{"formula": "orthorhombic OTeY", "sg": "Cmce, #64", "xc": "HSE06", "bulk elastic modulus [GPa]": 88}
{"formula": "triclinic Ga3Hf2N3Zr4", "sg": "P1, #1", "xc": "PBEsol", "bulk elastic modulus [GPa]": 158}
{"formula": "cubic Ca6HfS6Se2", "sg": "Fm-3m, #225", "xc": "MACE-MPA-0 (machine-learned potential)", "bulk elastic modulus [GPa]": 49}
{"formula": "triclinic AgCdCuS2Se2Sn", "sg": "P1, #1", "xc": "PBEsol", "bulk elastic modulus [GPa]": 63}
{"formula": "Ba3P2O2Te6", "sg": "P-3m1", "xc": "MACE-MPA-0+D3(BJ) (machine-learned potential)", "bulk elastic modulus [GPa]": 29}
{"formula": "tetragonal GeSSeSr", "sg": "P4/mmm, #123", "xc": "WC", "bulk elastic modulus [GPa]": 57}
{"formula": "monoclinic O8PbSi3", "sg": "P2/m, #10", "xc": "PBEsol", "bulk elastic modulus [GPa]": 233}
{"formula": "Mg2SeTe", "sg": "R-3m", "xc": "optB88-vdW", "bulk elastic modulus [GPa]": 55}